Calculated properties

ωB97X-D3(BJ) predicts that the Ta(CH$_3$)$_3$Cl$_2$···O pre-reaction complex for gas-phase abstraction leading to Ta(CH$_2$)(CH$_3$)$_2$Cl$_2$ + OH (multiplicity = 3) has an entropy at 298 K and 1 bar relative to the separated reactants of -78.8 J/(mol K), a Ta-O distance (additional bond between the two reactants) of 1.70 Å, a Ta-O Mayer bond order (additional bond between the two reactants) of 2.24, a total Hirshfeld charge on the first reactant's atoms of 0.37 e and a net spin population on the first reactant's atoms of 1.96.
ωB97X-D3(BJ) predicts that the reactant complex of the gas-phase protolysis Ti(NH2)I3 + NH3 → Ti(NH2)2I2 + HI (singlet) has an entropy at 298 K and 1 bar relative to the separated reactants of -154.5 J/(mol K) and a total Hirshfeld charge on the first reactant's atoms of -0.21 e.
ωB97X-D3(BJ) gives the product complex of the gas-phase ligand exchange Ta((CH3)3CN)(N(CH3)2)3 + SiH2I2 → Ta((CH3)3CN)(N(CH3)2)2I + SiH2IN(CH3)2 (spin singlet) an entropy at 298 K and 1 bar relative to the separated reactants of -229.9 J/(mol K), a N-Si distance (additional bond between the two reactants) of 1.97 Å, a N-Si Mayer bond order (additional bond between the two reactants) of 0.58 and a total Hirshfeld charge on the first reactant's atoms of 0.36 e.
ωB97X-D3(BJ) gives the gas-phase Al(N(CH$_3$)$_2$)3···H reactant complex of the abstraction giving Al(CH$_3$NCH$_2$)(N(CH$_3$)$_2$)2 + H$_2$ (doublet state) an entropy at 298 K and 1 bar relative to the separated reactants of -94.2 J/(mol K), a Al-H distance (additional bond between the two reactants) of 1.60 Å, a Al-H Mayer bond order (additional bond between the two reactants) of 0.97, a total Hirshfeld charge on the first reactant's atoms of 0.19 e and a net spin population on the first reactant's atoms of 1.00.
ωB97X-D3(BJ) predicts that the reactant complex of the gas-phase ligand exchange InH2Cl + BH3 → InH3 + BH2Cl (singlet) has an entropy at 298 K and 1 bar relative to the separated reactants of -135.1 J/(mol K), a In-B distance (additional bond between the two reactants) of 2.35 Å, a In-B Mayer bond order (additional bond between the two reactants) of 0.38, a H-B distance (additional bond between the two reactants) of 1.29 Å, a H-B Mayer bond order (additional bond between the two reactants) of 0.61 and a total Hirshfeld charge on the first reactant's atoms of 0.24 e.
ωB97X-D3(BJ) predicts that the product complex of the gas-phase protolysis WBr4F + HF → WBr3F2 + HBr (doublet) has an entropy at 298 K and 1 bar relative to the separated reactants of -130.1 J/(mol K), a total Hirshfeld charge on the first reactant's atoms of 0.04 e and a net spin population on the first reactant's atoms of 1.00.
ωB97X-D3(BJ) gives the pre-reaction complex of the gas-phase insertion SiH(CH$_3$)$_3$ + GeH$_2$ → CH$_3$GeH$_2$SiH(CH$_3$)CH$_3$ (spin singlet) an entropy at 298 K and 1 bar relative to the separated reactants of -130.5 J/(mol K), a H-Ge distance (additional bond between the two reactants) of 1.80 Å, a H-Ge Mayer bond order (additional bond between the two reactants) of 0.32 and a total Hirshfeld charge on the first reactant's atoms of 0.16 e.
ωB97X-D3(BJ) gives the post-reaction complex for the gas-phase ligand metathesis SnCl$_2$ + AlI$_3$ → SnClI + AlClI$_2$ (spin singlet) an entropy at 298 K and 1 bar relative to the separated reactants of -167.9 J/(mol K), a Sn-I distance (additional bond between the two reactants) of 2.88 Å, a Sn-I Mayer bond order (additional bond between the two reactants) of 0.66, a Cl-Al distance (additional bond between the two reactants) of 2.22 Å, a Cl-Al Mayer bond order (additional bond between the two reactants) of 0.78 and a total Hirshfeld charge on the first reactant's atoms of 0.02 e.
ωB97X-D3(BJ) gives the post-reaction complex for the gas-phase ligand metathesis Ga(C$_2$H$_5$)F$_2$ + Zn(C$_2$H$_5$)$_2$ → Ga(C$_2$H$_5$)$_2$F + Zn(C$_2$H$_5$)F (spin singlet) an entropy at 298 K and 1 bar relative to the separated reactants of -175.3 J/(mol K), a F-Zn distance (additional bond between the two reactants) of 1.97 Å, a F-Zn Mayer bond order (additional bond between the two reactants) of 0.38 and a total Hirshfeld charge on the first reactant's atoms of -0.21 e.
ωB97X-D3(BJ) gives the post-reaction complex for the gas-phase ligand metathesis GeCl$_4$ + Ga(CH$_3$)$_3$ → GeCl$_3$CH$_3$ + Ga(CH$_3$)$_2$Cl (spin singlet) an entropy at 298 K and 1 bar relative to the separated reactants of -144.1 J/(mol K), a Cl-Ga distance (additional bond between the two reactants) of 2.72 Å, a Cl-Ga Mayer bond order (additional bond between the two reactants) of 0.19 and a total Hirshfeld charge on the first reactant's atoms of -0.14 e.
ωB97X-D3(BJ) predicts that the reactant complex of the gas-phase protolysis Co(acac)2 + H2O2 → Co(acac)(OOH) + Hacac (quartet; Hacac: acetylacetone (enol), acac: acetylacetonate) has an entropy at 298 K and 1 bar relative to the separated reactants of -151.9 J/(mol K), a total Hirshfeld charge on the first reactant's atoms of 0.13 e and a net spin population on the first reactant's atoms of 3.00.
ωB97X-D3(BJ) gives the reactant-side complex (gas-phase protolysis, NiCl$_2$ + CH$_3$SH → Ni(CH$_3$S)Cl + HCl) (multiplicity = 3) an entropy at 298 K and 1 bar relative to the separated reactants of -128.1 J/(mol K), a total Hirshfeld charge on the first reactant's atoms of -0.31 e and a net spin population on the first reactant's atoms of 1.89.
ωB97X-D3(BJ) predicts that the pre-reaction complex of the gas-phase silylation IrCl3 + SiH2Cl2 → Ir(SiHCl2)Cl2 + HCl (total spin 1) has an entropy at 298 K and 1 bar relative to the separated reactants of -167.4 J/(mol K), a Ir-H distance (additional bond between the two reactants) of 1.61 Å, a Ir-H Mayer bond order (additional bond between the two reactants) of 0.64, a total Hirshfeld charge on the first reactant's atoms of -0.06 e and a net spin population on the first reactant's atoms of 2.02.
ωB97X-D3(BJ) predicts that the product complex (PC) for TiH$_2$Br$_2$ + H$_2$ → TiH$_3$Br + HBr (protolysis, gas phase) (spin singlet) has an entropy at 298 K and 1 bar relative to the separated reactants of -100.5 J/(mol K) and a total Hirshfeld charge on the first reactant's atoms of 0.01 e.
ωB97X-D3(BJ) predicts that a ligand-transfer intermediate in the gas-phase reaction Ti(CH$_3$)$_2$Br$_2$ + Al(CH$_3$)$_3$ → Ti(CH$_3$)$_3$Br + Al(CH$_3$)$_2$Br (singlet, with both the reactant and the product bonds) has an entropy at 298 K and 1 bar relative to the separated reactants of -194.4 J/(mol K), a Ti-Al distance (additional bond between the two reactants) of 2.76 Å, a Ti-Al Mayer bond order (additional bond between the two reactants) of 0.18, a Ti-C distance (additional bond between the two reactants) of 2.90 Å, a Ti-C Mayer bond order (additional bond between the two reactants) of 0.15 and a total Hirshfeld charge on the first reactant's atoms of -0.03 e.
ωB97X-D3(BJ) predicts that the pre-reaction complex of the gas-phase ligand exchange NiCl$_2$ + SiH(CH$_3$)$_3$ → NiHCl + SiCl(CH$_3$)$_3$ (multiplicity = 3) has an entropy at 298 K and 1 bar relative to the separated reactants of -132.0 J/(mol K), a Ni-Si distance (additional bond between the two reactants) of 2.79 Å, a Ni-Si Mayer bond order (additional bond between the two reactants) of 0.23, a total Hirshfeld charge on the first reactant's atoms of -0.21 e and a net spin population on the first reactant's atoms of 1.91.
ωB97X-D3(BJ) predicts that the product complex of the gas-phase protolysis Mo(CH2CHCH2)Cp(CO)2 + CH3CH(CH3)OH → Mo(CH3CH(CH3)O)Cp(CO)2 + CH3CHCH2 (spin singlet) has an entropy at 298 K and 1 bar relative to the separated reactants of -184.2 J/(mol K) and a total Hirshfeld charge on the first reactant's atoms of 0.26 e.
ωB97X-D3(BJ) gives the post-reaction complex for the gas-phase ligand metathesis InF$_3$ + SiH$_2$I$_2$ → InF$_2$I + SiH$_2$FI (spin singlet) an entropy at 298 K and 1 bar relative to the separated reactants of -144.4 J/(mol K), a In-I distance (additional bond between the two reactants) of 2.86 Å, a In-I Mayer bond order (additional bond between the two reactants) of 0.41 and a total Hirshfeld charge on the first reactant's atoms of -0.29 e.
ωB97X-D3(BJ) predicts that the product complex of the gas-phase protolysis Cu(P(CH3)3)Cp + HCOOH → Cu(P(CH3)3)(HCOO) + CpH (spin singlet) has an entropy at 298 K and 1 bar relative to the separated reactants of -161.2 J/(mol K) and a total Hirshfeld charge on the first reactant's atoms of 0.46 e.
ωB97X-D3(BJ) gives the pre-reaction complex of the gas-phase ligand exchange YCl$_3$ + Zn(C$_2$H$_5$)$_2$ → Y(C$_2$H$_5$)Cl$_2$ + Zn(C$_2$H$_5$)Cl (spin singlet) an entropy at 298 K and 1 bar relative to the separated reactants of -178.6 J/(mol K), a Y-C distance (additional bond between the two reactants) of 2.82 Å, a Y-C Mayer bond order (additional bond between the two reactants) of 0.15, a Cl-Zn distance (additional bond between the two reactants) of 2.74 Å, a Cl-Zn Mayer bond order (additional bond between the two reactants) of 0.19 and a total Hirshfeld charge on the first reactant's atoms of -0.18 e.
ωB97X-D3(BJ) gives the encounter complex of Ru(CO)$_4$ and HF en route to the oxidative-addition product RuHF(CO)$_4$ in the gas phase (spin singlet) an entropy at 298 K and 1 bar relative to the separated reactants of -123.9 J/(mol K) and a total Hirshfeld charge on the first reactant's atoms of 0.17 e.
ωB97X-D3(BJ) gives the product complex of the gas-phase ligand exchange Cu(P(CH3)3)(acac) + Al(CH3)3 → Cu(P(CH3)3)(CH3) + Al(acac)(CH3)2 (singlet; acac: acetylacetonate) an entropy at 298 K and 1 bar relative to the separated reactants of -194.7 J/(mol K) and a total Hirshfeld charge on the first reactant's atoms of 0.38 e.
ωB97X-D3(BJ) predicts that the entrance-channel complex of gas-phase protonolysis, Al(N(CH$_3$)$_2$)3 + N$_2$H$_4$ → Al(N(CH$_3$)$_2$)2(NH$_2$NH) + HN(CH$_3$)$_2$ (spin singlet) has an entropy at 298 K and 1 bar relative to the separated reactants of -149.9 J/(mol K) and a total Hirshfeld charge on the first reactant's atoms of -0.26 e.
ωB97X-D3(BJ) predicts that the product complex of the gas-phase ligand exchange WH3Cl3 + BH3 → WH4Cl2 + BH2Cl (singlet) has an entropy at 298 K and 1 bar relative to the separated reactants of -142.4 J/(mol K), a W-B distance (additional bond between the two reactants) of 2.22 Å, a W-B Mayer bond order (additional bond between the two reactants) of 0.47, a W-H distance (additional bond between the two reactants) of 1.90 Å, a W-H Mayer bond order (additional bond between the two reactants) of 0.34 and a total Hirshfeld charge on the first reactant's atoms of -0.01 e.
ωB97X-D3(BJ) predicts that the reactant complex of the gas-phase ligand exchange W((CH3)3CN)2(N(CH3)2)2 + BH3 → WH((CH3)3CN)2(N(CH3)2) + BH2N(CH3)2 (spin singlet) has an entropy at 298 K and 1 bar relative to the separated reactants of -180.0 J/(mol K), a W-B distance (additional bond between the two reactants) of 2.41 Å, a W-B Mayer bond order (additional bond between the two reactants) of 0.24, a W-H distance (additional bond between the two reactants) of 2.28 Å, a W-H Mayer bond order (additional bond between the two reactants) of 0.14 and a total Hirshfeld charge on the first reactant's atoms of 0.22 e.